Compound	Symmetry	Case	Theory	Remark	Result
Σ77 (8-23)[11-2] symmetric tilt grain boundary in fcc Cu	-	-	r2SCAN + Landauer transport	this method missed its lab check	area-specific resistance 0.144 fΩ m²; electron reflection coefficient R (mean) 14.1 %; Landauer conductance per unit area 0.9777 ×10¹⁵ S/m²
Bi⁻ + SH channel in DEA to Bi(SH) in the gas phase	-	-	CCSD(T)//ωB97X-D3(BJ)	not checked against measurements	thermodynamic threshold energy at 0 K 1.09 eV
(101)-oriented α-cristobalite SiO2 with 4.9 × 10¹⁴ single ≡Si-OH groups per cm²	-	ordered monolayer of the silanetriol C6H8O3Si (O-H* + R-Si(OH)3 → O-Si(OH)2R* + H2O, R = phenyl), molecular coverage 2.45 nm⁻², 1 per periodic cell	rev-vdW-DF2	not checked against measurements; the silanes aren't cross-linked	monolayer formation energy per molecule from the uncoated substrate and the vapor (negative values favorable) -1.09 eV; energy change per unit area on reaction of the gas with the uncoated surface (negative if energy is released) -2.7 eV/nm²
bare (0001) face of ruthenium	-	reaction [C2H2N3]H* + Hf(NMe2)4 → [C2H2N3]Hf(NMe2)3* + HNMe2 (Hf(NMe2)4 = tetrakis(dimethylamido)hafnium) at a full inhibitor layer of 1,2,4-triazole (bound by triazole → C2H3N3*; 3.8 per nm²), less one molecule per cell,, 1.57 nm² supercell	optB88-vdW//r2SCAN+rVV10	not checked against measurements	ΔE_r for forming the adsorbed products from the non-interacting reactants -1.48 eV
amorphous SiBCN with 8% H (modelled as Si28B24N54C8H10)	-	reaction B-N + NH3 → B-NH2 + H-N of one molecule with one B-N bond, at one 1.46 Å bond picked for a low transition state, with the attacked B bonded to 1 N and 2 C, and the leaving N to 1 B and 2 Si at angles of 98° and 130° to the bond, at the transition state	r2SCAN+rVV10	the glass is a bond-switching model; the attacked bond doesn't fully break	net atomic charge on the attacked B (Bader) 1.92 e; atoms-in-molecules (AIM) net charge of the leaving nitrogen -2.16 e; net Bader charge on the reacting molecule's N -1.56 e; q_Bader(transferred H) 0.50 e
C out-diffusion at the stepped Mo(321) surface	-	carbon at 1.8 atoms per nm², moving from its lowest energy minimum at depths of 2.15 to 4.3 Å to its lowest at depths up to 2.15 Å	r2SCAN+rVV10 on rescaled rev-vdW-DF2 geometries	-	overall activation barrier E_a (not ZPE-corrected) 1.53 eV
InGaZnO4 (IGZO)	P2/m	V(O)-Al(Ga) associate, with an ordered cation distribution, O site with local environment 2 Ga + 2 Zn, mean neighbour distance 1.99 Å, net spin moment 1 μB when the charge is +1 and 0 μB when it is 0, in a metastable geometry when it is +1	HISS	one charge is never the lowest (negative U); the pair isn't bound at some charges; such values missed their lab check	relaxation energy in charge state +1, from the equilibrium geometry of charge state 0 1.47 eV; Huang-Rhys parameter for charge state +1, from the relaxed geometry of charge state 0 67; effective phonon energy at charge +1, +1/0 configuration coordinate 19 meV; relaxation energy in charge state 0, from the equilibrium geometry of charge state +1 1.25 eV; Huang-Rhys parameter for charge state 0, from the relaxed geometry of charge state +1 51; effective phonon energy at charge 0, +1/0 configuration coordinate 21 meV
intermediate of the gas-phase reaction MoOF4 + Si(NH2)3 → MoF4 + Si(O)(NH2)3	-	doublet, with both the old and the new bonds; second reactant: a molecular model of a K centre, which is a threefold Si with an unpaired electron; surface modeled: silicon nitride	ωB97X-D3(BJ)	-	relative entropy at 298 K and 1 bar (vs. separated reactants) -146.9 J/(mol K); Hirshfeld fragment charge (first reactant) -0.35 e; summed atomic spin populations Σρ_spin of the reactant 1 fragment 1.00
4H-SiC	P63mc	In on Si's site, 4H polytype, charge 0, spin 1/2, on the hexagonal site of Si, about C1 symmetry, nucleus: C with 4 Si at 1.89 to 1.90 Å, 2.89 Å from the atom with the most spin	r2SCAN on HSE06 geometries	in a test radical the isotropic part was over 25% off the all-electron value	A_iso(¹³C) 16.9 MHz; b(¹³C) (where A∥ = a + 2b) 10.5 MHz
amorphous indium gallium zinc oxide with an atomic ratio of In:Ga:Zn = 1:3:2	-	Ga atom (bonded to 4 O; 2.98 Å from the defect) at interstitial H (charge -1; as H on metal; nearest metals Zn at 1.7 Å, Zn at 1.7 Å, Ga at 2.8 Å, Ga at 3.0 Å and Ga at 3.4 Å)	r²SCAN	such values missed their lab check; a learned potential made the glass; usually not the lowest form at this charge; the sign means little, as η is near 1	C_Q (e²qQ/h) of ⁷¹Ga 9.5 MHz; quadrupolar asymmetry 0.92
bixbyite indium sesquioxide	-	Ru(In) defect, global-minimum configuration found for each charge state	r²SCAN	not checked against measurements	relaxation volume of the defect with charge 0 -5.1 Å³
HfZrO4 (HZO)	Pc	La(Hf) defect, polar orthorhombic phase, Hf and Zr in alternate (001) planes, charge +1, spin 1, about C1 symmetry, nucleus: Zr with 7 O at 2.03 to 2.28 Å, 7.62 Å from the atom with the most spin	HSE	a lower, rearranged state exists; the defect's images may have set the spin's place; the isotropic part is numerically unsure by about 3 MHz; the isotropic part lacks core polarization	smallest-magnitude principal value of the ⁹¹Zr hyperfine tensor -4.35 MHz; A(⁹¹Zr) principal value (middle in magnitude) -4.45 MHz; ⁹¹Zr principal hyperfine coupling constant of largest magnitude -12.7 MHz
the reaction cyclo[CH2CH2CH2CHCH]* → cyclo[CH2CH2CHCHCH]* + H* on Al-terminated γ-TiAl(110)	-	-	harmonic transition-state theory on RPBE//rev-vdW-DF2	the reactant is unbound in this method, so this means little	log10 of the rate constant of the forward reaction in s⁻¹ at 200 °C -1.2; log10 of the rate constant of the forward reaction in s⁻¹ at 300 °C 1.1; log10 of the rate constant of the forward reaction in s⁻¹ at 400 °C 2.8
aqueous [Pd(C6H4N3)(H2O)3]⁺	-	square planar, singlet, ligand bound by 1 ring N; ligand, in any protonation state: benzotriazole	B3LYP-D4/C-PCM with no outer waters	-	Pd–N(ring) bond length 1.953 angstrom; shortest Pd–O(aqua) bond length 2.056 angstrom; largest Pd–O_w bond distance 2.088 angstrom
Mo + Cd system (two neutral atoms in free space)	-	unrestricted formalism, lowest electronic state obtained	scalar-relativistic r2SCAN	-	spin-squared expectation value ⟨S²⟩ at 2.4 Å 12.02; spin-squared expectation value ⟨S²⟩ at 2.6 Å 12.02; spin-squared expectation value ⟨S²⟩ at 2.8 Å 12.02
(OH + H)/Ge(100)-(2×1) with one pair on every dimer and all pairs oriented alike along the row	-	band of the antisymmetric N-C stretch of CH3 bonded to N (mixed with the skeletal bend at Hf bonded to three N and O; 3 modes per cell) at the reacting site after the step O-H* + Hf(NMe2)4 → O-Hf(NMe2)3* + HNMe2, cell area 1.3 nm²	GGA-PBEsol	the product may have lower forms	ω_harm (intensity-weighted mean) 1172 1/cm
SrNiSi3	I4mm	r2SCAN structure	LAK	-	ρ₀λ product along a (constant mean free path approximation) 13.6 ×10⁻¹⁶ Ω m²; product of bulk resistivity and electron mean free path for current along c, with constant mean free path 22.3 ×10⁻¹⁶ Ω m²; product of bulk resistivity and electron mean free path ρ_0λ (constant λ, conductivity averaged over directions) 15.6 ×10⁻¹⁶ Ω m²
an isolated pair of neutral Ti and I atoms	-	lowest electronic state found, relative to the separate atoms	scalar-relativistic Hartree-Fock	not checked against measurements	two-body interaction energy at 0.6 Å separation 1083.6 eV; two-body interaction energy at 0.7 Å separation 644.1 eV; two-body interaction energy at 0.8 Å separation 411.5 eV; two-body interaction energy at 0.9 Å separation 276.1 eV; two-body interaction energy at 1 Å separation 188.5 eV; two-body interaction energy at 1.1 Å separation 126.5 eV
amorphous HfO2 surface with OH at an areal density of 6.7 nm⁻²	-	N atom (in C8H25N4Zr; bonded to 2 C and Zr, and to Hf of the surface) of reacted Zr(NMe2)4 (turned into C8H25N4Zr (with H from the slab, on Hf and O)), adsorbate coverage of 0.84 per nm²	r2SCAN ΔSCF on r2SCAN+rVV10 geometries	its lab check passed, but had no case like this; one small patch, and a learned potential made the glass; other products may be lower	binding energy E_b of the nitrogen 1s level with respect to the vacuum level of the surface without adsorbates (calibrated to one measured line) 402.43 eV
gas-phase reaction CH3CH(CH3)CHC(CH3)CH3 → CH3C(CH3)CC(CH3)CH3 + H2	-	-	CCSD(T)//PBE0-D3(BJ)	not checked against measurements	ΔH_r(T = 298 K) 158.5 kJ/mol
the gas-phase ion-pair formation e⁻ + TiF(NH2) → TiF⁺ + NH2⁻ + e⁻	-	-	CCSD(T)//ωB97X-D3(BJ)	not checked against measurements	thermodynamic threshold energy at 0 K 10.40 eV
polar orthorhombic (Pca21) ZrO2 with Y on 3.12% of the cation sites and Nb on 3.12% of the cation sites	-	stress-free, one quasi-random Zr30YNbO64 cell, uniform polarization reversal through the tetragonal structure	DFT-LDA	not checked against measurements	ferroelectric switching barrier 35.3 meV per formula unit; end-point energy difference of the switching path (final minus initial) at fixed dopant arrangement -1.6 meV per formula unit; spontaneous polarization P_s (half the switched charge along c) 56.3 μC cm⁻²
bilayer InSe (parallel, AbbA BccB stacking)	-	+4% in-plane biaxial strain, sites labeled bottom to top, uppercase for anions and lowercase for cations	rev-vdW-DF2	not checked against measurements	energy of the valence band top measured from the vacuum level above -5.693 eV; CBM energy referenced to the top-surface vacuum level -5.312 eV
rearranged form of amorphous Si3N4 with F and NH, after replacing 0.9 N per nm² by 3 F each	-	1.16 nm² surface cell	r2SCAN+rVV10	from a provisional projection; one patch of a glass that a learned potential made	⟨ICOHP⟩ of intact Si–N back bonds, before modification, surface Si sites taking up 1 added F -7.96 eV; final-state average ICOHP of the unbroken back bonds to N of surface Si atoms having 1 added F neighbours -8.28 eV